DFT results

NH3 adsorbed on Mo(110) precovered with 4.5 N(CH3)2 per nm² (1.12 nm² cell) was studied in RPBE//rev-vdW-DF2 (remark: the same calculation in rev-vdW-DF2 missed its lab check on clean surfaces; the layer rearranges into a higher form than its reference, and a lower one may exist), where its ΔE$_{ads}$ (negative for stable adsorption) equals 0.22 eV and its E$_{ads}$ − E$_{ads}$(clean surface), positive if weaker equals 0.88 eV.

CCHCHCHCHC* → 2 CHCHC* on Si-terminated Mo$_{3}$Si(110) was studied in optB88-vdW//rev-vdW-DF2 (remark: the same calculation in rev-vdW-DF2 missed its lab check), where its activation barrier relative to the adsorbed reactant equals 1.05 eV.

gaseous CrOF2⁺ (doublet, cation of: difluorooxochromium) was studied in ωB97X-D3(BJ), where its Cr Hirshfeld charge equals 1.22 e, its O Hirshfeld charge equals -0.03 e, its Hirshfeld charge per F atom equals -0.09 e, its spin population (Hirshfeld) of the chromium atom equals 1.11, its spin population (Hirshfeld) of the oxygen atom equals -0.20 and its Hirshfeld atomic spin population of each F equals 0.04.

Si-H bond breaking in Si(OH)F$_{2}$-H (etch species: HF$_{2}$⁻, solvent: water) (extra explicit waters: 3, etchant: 1 M, mechanism: associative) was studied in ωB97M-V/C-PCM//B3LYP-D4 (remark: this method missed its lab check), where its G(reactant complex) − G(separated reactants) at 25 °C equals 15.0 kJ/mol, its relative free energy ΔG of the adduct IM1 at 25 °C (separated reactants taken as zero) equals -6.2 kJ/mol, its ΔG$_{TS2}$ (Si-F bond forming + H transfer, T = 25 °C, relative to the free reactants) equals 32.0 kJ/mol, its ΔG(IM2) relative to isolated reactants (adduct, T = 25 °C) equals 33.9 kJ/mol, its Gibbs energy of the third transition state relative to the separated reactants (Si-H breaks and H transfer, 25 °C) equals 43.7 kJ/mol and its ΔG(separated reactants → product complex) at 25 °C equals -115.4 kJ/mol.

Within HSE06-D3//r2SCAN+rVV10, AlMe3 adsorbed on bare rutile GeO2(110) (molecular adsorbate, areal density 0.93 nm⁻²) (remark: not checked against measurements; the gap nearly closes, so it's sensitive to the cell and method; depends on the slab's thickness; counts from the monomer, though the vapour can be largely dimers; at best metastable, as a reacted form is lower in r2SCAN+rVV10) is found to have a binding energy to the surface (negative if bound) of -1.28 eV.

The reaction MeSH → CH3S* + H* (by C-H scission, with the H going to the surface's N; MeSH = methanethiol) on clean (100)-oriented TiN surface (cell footprint 1.16 nm²) was studied in r2SCAN+rVV10, where its q$_{B}$(reacting Ti, TS) from Bader charge analysis equals 1.86 e, its q$_{B}$(reacting N, TS) from Bader charge analysis equals -1.74 e, its q$_{B}$(reacting C, TS) from Bader charge analysis equals -0.41 e and its q$_{B}$(reacting H, TS) from Bader charge analysis equals 0.35 e.

An O atom (of a hydroxyl; neighbours Zn at 2.01 Å (which has 4 O), Zn at 2.10 Å (4 O), Zn at 2.19 Å (4 O); H at 0.988 Å; 0.99 Å from the defect) at interstitial H (charge -1; as a hydroxyl; nearest metals Zn at 2.4 Å, Zn at 2.5 Å, Zn at 2.6 Å, In at 3.1 Å and Ga at 3.3 Å) in amorphous InGaZnO$_{4}$ with a low mass density of 5.24 g cm⁻³ was studied in LAK on r2SCAN geometries (remark: such values missed their lab check; a learned potential made the glass; metals trap two of the electrons, and in HSE06 such forms are almost never as stable as charge +1; includes a lasting rearrangement of the glass), where its nuclear quadrupole coupling constant C_Q of ¹⁷O equals -4.95 MHz and its electric-field-gradient (EFG) asymmetry η equals 0.72.

Within harmonic transition-state theory on RPBE//rev-vdW-DF2, the surface reaction TaF$_{5}$* + AlI$_{2}$* ⟶ TaF$_{4}$* + AlFI$_{2}$* on the Al-terminated Al$_{3}$Ta(110) slab is found to have a log10 of the forward rate constant in s⁻¹ at 200 °C, per site at unit coverages of 11.3, a log10 of the forward rate constant in s⁻¹ at 300 °C, per site at unit coverages of 11.6, a log10 of the forward rate constant in s⁻¹ at 400 °C, per site at unit coverages of 11.8 and a log10 of the backward rate constant in site⁻¹ s⁻¹ at 300 °C and unit coverages of 3.8.

near-interface regular oxygen atom, a-HfO$_{2}$ on a-In$_{2}$O$_{3}$ (3.7 Å into the amorphous In2O3 from interface 1, total charge +1, reaction: O-H → H on another O, sought towards the channel's middle) was studied in r2SCAN + transition-state theory with a kT/h prefactor (remark: one path at one site in one model; not checked against measurements), where its log10 of the ZPE-corrected reverse rate constant in s⁻¹ at 125 °C equals 7.4 and its log10 of the ZPE-corrected reverse rate constant in s⁻¹ at 400 °C equals 9.9.

A Zn atom (neighbours O at 1.88, 1.89 and 1.92 Å; nearest metal Ga at 3.00 Å; 2.76 Å from the defect) at an O vacancy (charge +2; the missing O was bonded to 1 In and 3 Zn; nearest metals Zn at 2.2 Å, In at 2.4 Å, Zn at 2.8 Å, Ga at 3.0 Å and Zn at 3.0 Å) in amorphous In-Ga-Zn oxide (In:Ga:Zn = 1:3:6) was studied in r2SCAN (remark: not checked against measurements; a learned potential made the glass; without the cell's charged background, about 0.2 eV higher per unit of positive charge; with the core hole its sign may differ), where its initial-state contribution to the Zn 1s binding energy shift from the average over Zn atoms in the defect-free film equals 0.67 eV and its initial-state chemical shift of the Zn 1s XPS binding energy from the same atom's defect-free value equals 0.79 eV.

An O atom (bonded to 3 In; to 4 In without the defect; 3.36 Å from the defect) at an O vacancy holding one H (charge +1; as H on metal; the missing O was bonded to 2 In and 1 Ga; nearest metals Ga at 1.8 Å, In at 2.6 Å, In at 2.6 Å, Ga at 2.9 Å and In at 3.6 Å) in amorphous In-Ga oxide (In:Ga = 3:1) was studied in r2SCAN (remark: such values missed their lab check; a learned potential made the glass; the sign means little, as η is near 1), where its nuclear quadrupole coupling constant C_Q of ¹⁷O equals 3.41 MHz and its electric-field-gradient (EFG) asymmetry η equals 0.99.

the gas-phase reaction e + W(C$_{6}$H$_{6}$)(CO)$_{2}$ → C$_{6}$H$_{6}$⁺ + W(CO)$_{2}$ + 2e was studied in r2SCAN-D4//ωB97X-D3(BJ) (remark: not checked against measurements), where its thermochemical threshold at 0 K equals 12.42 eV.

Within rev-vdW-DF2, *CHNH → *CNH + *H on NiSi$_{2}$(111) (Si-terminated) (remark: not checked against measurements) is found to have an energy change of the surface reaction, each species adsorbed on its own of 0.63 eV.

The Cl–vacancy complex (Cl$_\text{O}$–V$_\text{Al}$) in alpha-Al$_{2}$O$_{3}$ in R-3c, No. 167 (charge -1, spin 1/2, about C1 symmetry, nucleus: Al with 6 O at 1.85 to 1.97 Å, 3.01 Å from the atom with the most spin) was studied in HSE06 (remark: the isotropic part lacks core polarization), where its isotropic hyperfine parameter a for ²⁷Al equals -2.57 MHz and its ²⁷Al anisotropic hyperfine constant b (A∥ = a + 2b) equals 0.67 MHz.

Within r2SCAN+rVV10, a bilayer of MoSSe (S-Mo-Se from the bottom) in AbA CbC stacking (stacking listed bottom to top, anions in uppercase) (remark: not checked against measurements) is found to have a zone-center VBM energy with the top-side vacuum level set to zero of -4.734 eV, a VBM weight on layer 1 from the bottom of 83 %, a VBM weight on layer 2 from the bottom of 17 %, an energy of the conduction band bottom at K with the top-side vacuum level set to zero of -3.835 eV, a CBM weight on layer 1 from the bottom of 0.00 % and a CBM weight on layer 2 from the bottom of 100 %.

Within r2SCAN, an O atom (bonded to 4 In; 2.93 Å from the defect) at interstitial H (charge -1; as a hydroxyl; nearest metals In at 2.6 Å, In at 2.7 Å, In at 2.7 Å, Zn at 2.9 Å and Zn at 3.1 Å) in amorphous In-Zn oxide (In:Zn = 1:1) (remark: not checked against measurements; a learned potential made the glass; metals trap two of the electrons, and in HSE06 such forms are almost never as stable as charge +1; includes a lasting rearrangement of the glass; without the cell's charged background, about 0.2 eV higher per unit of positive charge; with the core hole its sign may differ) is found to have an initial-state contribution to the O 1s binding energy shift from the average over O atoms in the defect-free film of -0.02 eV and an initial-state chemical shift of the O 1s XPS binding energy from the same atom's defect-free value of -0.26 eV.